Task: estimate the r2SCAN result for Au₆Cu₅ [Immm, No. 71].
Answer: density 14.80 g/cm³, energy above competing phases 31 meV/atom, cohesive energy 3.66 eV/atom and states at Fermi level 0.30 per eV per atom

Q: What does r2SCAN give for BiSr₆O₈ [Fm3̄m, No. 225]?
A: The shear modulus is 51 GPa and the Young's modulus is 128 GPa.

Q: What does HSE06 give for In₄Ba₃O₉ [R32, No. 155]?
A: The calculated band gap is 3.08 eV.

Q: What does PBEsol give for ordered Ta₂.₅Nb₀.₅C₂(111̄) surface [C2/m, No. 12]?
A: The surface energy is 2.98 J/m².

Q: What does r²SCAN+rVV10 give for Sc₄As₃Se [Cmmm, No. 65]?
A: The formation energy is -1.72 eV per atom.

Q: What does r2SCAN give for δ′-Ti2N [I41/amd]?
A: The elongation of the equilibrium shape is 1.01, the flatness of the equilibrium shape is 1, the share of the equilibrium shape on its main form of face is 54 %, the mean surface energy of the equilibrium shape is 2.18 J/m², the formation energy of a 5 nm particle is -1.205 eV per atom and the sphericity of the equilibrium shape is 0.87.

Q: What does r2SCAN give for Be₂Ge₂As₃P [C2, No. 5]?
A: The static permittivity that screens a point charge is 11.8.

Task: estimate the G0W0 from r²SCAN (with r²SCAN's spin-orbit coupling added) result for Nb₂Ba₄O₉ [P6₃/m, No. 176].
Answer: calculated least direct gap by G0W0 with spin-orbit coupling 5.65 eV and calculated excess of the least direct gap over the band gap by G0W0 with spin-orbit coupling 0.00 eV

Q: What does r2SCAN give for a dilute Sn solute in Hf6C2N3 [P-31m]?
A: The heat of solution of Sn is 4.65 eV, the heat of solution of Sn at saturation is 5.68 eV and the change of volume by one atom of Sn is 23.2 Å³.

As measured, Ca3Al2O6 (cubic, Pa-3) has a density of 3.02 g/cm³.
Task: estimate the r2SCAN result for tricalcium aluminate (Ca₃Al₂O₆) [R3c, No. 161].
Answer: density 3.02 g/cm³, energy above competing phases 40 meV/atom and cohesive energy 6.02 eV/atom

Task: estimate the r2SCAN result for CuCoZr₂Ge₂ [Pmc2₁, No. 26].
Answer: density 7.83 g/cm³, energy above competing phases 12 meV/atom, cohesive energy 5.28 eV/atom and states at Fermi level 0.25 per eV per atom

Q: What does r²SCAN+rVV10 give for Cr₂MnSe₄ [C2/m, No. 12]?
A: The volume is 19.9 Å³ per atom.

Task: estimate the r²SCAN+rVV10 result for the (010) surface of Mg3Ni2Al9 [Immm] (no spin) (remark: perhaps lowered by a distortion).
Answer: surface energy 1.15 J/m²

Task: estimate the r²SCAN, from the Fermi surface result for Al₉Pd₂Sr [I4₁/amd, No. 141].
Answer: mean plasma frequency 3.58 eV

Q: What does r²SCAN+rVV10 give for In₂TeS₂ [R3m, No. 160]?
A: The volume is 27.2 Å³ per atom.

Q: What does r2SCAN give for Pt₅Si₂ [C2/c, No. 15]?
A: The calculated band gap is 0.00 eV.

Q: What does HSE06 with spin-orbit coupling where it matters, at 300 K give for cubic perovskite lead titanate?
A: The density-of-states mass of the electrons in HSE06 is 3.79 mₑ.

Q: What does hybrid HSE06, quasi-harmonic to first order give for ordered InAs₀.₇₅P₀.₂₅ [Pmm2, No. 25]?
A: The mean linear thermal expansion at 300 K by HSE06 is 5.3 10⁻⁶/K, the mean linear thermal expansion from 300 to 1000 K by HSE06 is 5.7 10⁻⁶/K, the mean Grüneisen parameter at 300 K by HSE06 is 0.68 and the thermal pressure coefficient at 300 K by HSE06 is 0.95 MPa/K.

Task: estimate the r2SCAN result for Sc2GeO5 [C2/c].
Answer: depth of the self-trapped hole's level 2.03 eV and hole self-trapping energy 0.75 eV

Q: What does r²SCAN0 give for anhydrite (calcium sulfate) [Cmcm, No. 63]?
A: The calculated band gap is 9.40 eV.

Task: estimate the r²SCAN+rVV10 result for ZnAgCa [C2/m, No. 12].
Answer: density 5.51 g/cm³, energy above competing phases 2 meV/atom, cohesive energy 2.64 eV/atom and states at Fermi level 0.53 per eV per atom

Task: estimate the r2SCAN result for CuCo₈Zr₃ [R3m, No. 160].
Answer: volume 13.4 Å³ per atom

Task: estimate the r²SCAN+U result for Ta₁₆MnNi₇O₄₈ [C2/m, No. 12].
Answer: magnetic moment 0.04 μB per atom

Task: estimate the r2SCAN result for CoFe₄V [P4/mmm, No. 123].
Answer: formation energy -0.13 eV per atom